Computed values

GGA-PBEsol run on Al2SrBa2As4 in C2/m finished: lowest q = 0 optical phonon frequency ν_opt (minus sign if imaginary) = 55.57 cm^-1
GGA-PBEsol run on HgSbP in P3m1 finished: lowest q = 0 optical phonon frequency ν_opt (minus sign if imaginary) = 75.47 cm^-1
SevenNet-l3i5 (machine-learned potential) run on Al5NiSc3 in P-62m finished: lowest q = 0 optical phonon frequency ν_opt (minus sign if imaginary) = 138.0 cm^-1
GGA-PBEsol run on SnSi8C in Cm finished: lowest q = 0 optical phonon frequency ν_opt (minus sign if imaginary) = 68.02 cm^-1